SG4 predicts that Cs2TiSe3 (Cmcm) (+2% biaxial strain in the (010) plane) has a total energy per atom referenced to zero strain of 3.044 meV per atom and an avg. in-plane stress (+ = tension) of 0.753 GPa.
MACE-MPA-0 (machine-learned potential) predicts that Ba2ZrTiN4 (#99) (+1.2% (001) biaxial strain) has a total energy per atom referenced to zero strain of 3.180 meV per atom and an avg. in-plane stress (+ = tension) of 2.390 GPa.
PET-OMAD-S+D3(BJ) (machine-learned potential) gives GaAlTeS (#156) (-2.4% (0001) biaxial strain, out-of-plane dimension fixed) a total energy per atom referenced to zero strain of 10.48 meV per atom and an avg. in-plane stress (+ = tension) of -3.071 GPa.
SevenNet-0 (machine-learned potential) gives RbKAlF5 (#47) (applied [010]–[100] shear of +1.5%) a total energy per atom referenced to zero strain of 0.123 meV per atom and a shear stress σs of 0.145 GPa.
MS1 gives Al5As4Sb (#119) (under uniaxial strain of +1% in the [001] direction) a total energy per atom referenced to zero strain of 0.587 meV per atom and a σ (uniaxial, tension positive) of 0.787 GPa.
BEEF-vdW predicts that SnGeSe4 (C2/m) (-0.75% biaxial strain in the (100) plane) has a total energy per atom referenced to zero strain of 1.129 meV per atom and an avg. in-plane stress (+ = tension) of -0.863 GPa.
GGA-PBEsol predicts that InGaAlP3 (#156) (+0.5% (0001) biaxial strain) has a total energy per atom referenced to zero strain of 0.524 meV per atom and an avg. in-plane stress (+ = tension) of 0.819 GPa.
PET-OMat-S (machine-learned potential) predicts that Mg4SnSe2Te3 (#160) (-2% (0001) biaxial strain) has a total energy per atom referenced to zero strain of 6.050 meV per atom and an avg. in-plane stress (+ = tension) of -1.948 GPa.